Simulation summary

1. SiO2/Si0.75Ge0.25(110) strained to Si, Si dangling bond (backed by three Si, a centre of the Pb family) near the interface, 0.7 Å into the Si0.75Ge0.25 from interface 2, total charge 0, reaction: Si-H + HF → Si-F + H2: HISS (remark: one path at one site in one model; an end point may not be fully relaxed; not checked against measurements) transition-state energy E_TS referenced to the isolated neutral passivated dangling bond and HF(g) 2.14 eV, total-energy change from separated reactants to separated products -0.62 eV